Calculated properties

Task: estimate the r2SCAN on HSE06 geometries result for Au on the Si site in alpha-quartz SiO2 [P3_221, No. 154] (charge 0, spin 1/2, about C1 symmetry, nucleus: O with 1 Si at 1.65 Å and 1 Au at 1.88 Å, with the most spin) (remark: in a test radical the isotropic part was over 25% off the all-electron value).
Answer: ¹⁷O hyperfine coupling (Axx + Ayy + Azz)/3 -32.7 MHz and ¹⁷O anisotropic hfi parameter (A∥ − a)/2 -53.6 MHz

Task: estimate the r2SCAN on HSE06 geometries result for the O vacancy paired with the O vacancy in monoclinic HfO2 (charge -1, spin 1/2, on the O site with 4 Hf at a mean 2.20 Å and the O site with 4 Hf at a mean 2.20 Å, about Ci symmetry, nucleus: O with 3 Hf at 2.04 to 2.13 Å, 3.69 Å from the atom with the most spin, mean of 2 alike) (remark: in a test radical the isotropic part was over 25% off the all-electron value).
Answer: ¹⁷O hyperfine coupling (Axx + Ayy + Azz)/3 -3.68 MHz and ¹⁷O anisotropic hfi parameter (A∥ − a)/2 -0.61 MHz

Q: What does DFT-HSE06 give for the Al vacancy paired with Si on the Al site in alpha-Al2O3 (charge 0, spin 1, about C1 symmetry, nucleus: O with 3 Al at 1.77 to 1.85 Å, 3.11 Å from the atom with the most spin)?
A: The ¹⁷O hyperfine coupling (Axx + Ayy + Azz)/3 is -5.72 MHz, the ¹⁷O anisotropic hfi parameter (A∥ − a)/2 is -4.58 MHz, the net spin within the atom's Voronoi cell is 0.054 electrons, the spin-up minus spin-down s occupation in the atom's PAW sphere is 0.002 electrons and the p-projected spin magnetization within the atom's PAW sphere is 0.048 electrons.

Q: What does DFT-HSE06 give for an interstitial H atom paired with N on the O site in anatase (TiO2) (charge +1, spin 1/2, about Cs symmetry, nucleus: O with 3 Ti at 1.83 to 2.01 Å, 4.28 Å from the atom with the most spin) (remark: this charge is never the stable one)?
A: The ¹⁷O hyperfine coupling (Axx + Ayy + Azz)/3 is -2.73 MHz, the ¹⁷O anisotropic hfi parameter (A∥ − a)/2 is -3.01 MHz, the ¹⁷O nuclear quadrupole coupling e²Qq/h is 1.56 MHz, the EFG asymmetry (Vxx − Vyy)/Vzz is 0.64, the net spin within the atom's Voronoi cell is 0.017 electrons and the p-projected spin magnetization within the atom's PAW sphere is 0.015 electrons.

Task: estimate the r2SCAN on HSE06 geometries result for Pt on the Zn site in wurtzite ZnO [P6_3mc, No. 186] (charge +1, spin 1/2, about Cs symmetry, nucleus: O with 4 Zn at 1.98 to 1.99 Å, 3.4 Å from the atom with the most spin) (remark: in a test radical the isotropic part was over 25% off the all-electron value).
Answer: ¹⁷O hyperfine coupling (Axx + Ayy + Azz)/3 -15.2 MHz and ¹⁷O anisotropic hfi parameter (A∥ − a)/2 -2.58 MHz

Q: What does PBEsol on HSE06 geometries give for Fe on Zr's site in monoclinic ZrO2 [P21/c] (charge +2, spin 3, about C1 symmetry, nucleus: O with 3 Zr at 2.15 to 2.24 Å, 2.94 Å from the atom with the most spin) (remark: not a gapped ground state in this method)?
A: The ¹⁷O hyperfine coupling (Axx + Ayy + Azz)/3 is -4.34 MHz, the ¹⁷O anisotropic hfi parameter (A∥ − a)/2 is -14.7 MHz, the ¹⁷O nuclear quadrupole coupling e²Qq/h is -8.30 MHz and the net spin within the atom's Voronoi cell is 0.575 electrons.

Task: estimate the PBEsol on HSE06 geometries result for W on the Ga site in β-Ga2O3 (charge +2, spin 1/2, on the Ga site with 6 O at a mean 2.00 Å, about Cs symmetry, nucleus: O with 2 Ga at 1.89 to 2.04 Å and 1 W at 1.93 Å, 1.93 Å from the atom with the most spin, mean of 2 alike).
Answer: ¹⁷O hyperfine coupling (Axx + Ayy + Azz)/3 3.98 MHz, ¹⁷O anisotropic hfi parameter (A∥ − a)/2 -6.42 MHz and net spin within the atom's Voronoi cell 0.052 electrons

Task: estimate the DFT-HSE06 result for vanadium (V, which isn't a vacancy) on Ga's site in InGaZnO4 [P2/m] (Ga and Zn ordered in rows, charge +1, spin 1/2, about Cs symmetry, nucleus: O with 1 Ga at 1.87 Å, 2 Zn at 2.02 Å and 1 V at 2.12 Å, 2.12 Å from the atom with the most spin).
Answer: ¹⁷O hyperfine coupling (Axx + Ayy + Azz)/3 2.54 MHz, ¹⁷O anisotropic hfi parameter (A∥ − a)/2 -1.06 MHz, ¹⁷O nuclear quadrupole coupling e²Qq/h -2.53 MHz, EFG asymmetry (Vxx − Vyy)/Vzz 0.07, net spin within the atom's Voronoi cell 0.005 electrons and p-projected spin magnetization within the atom's PAW sphere -0.003 electrons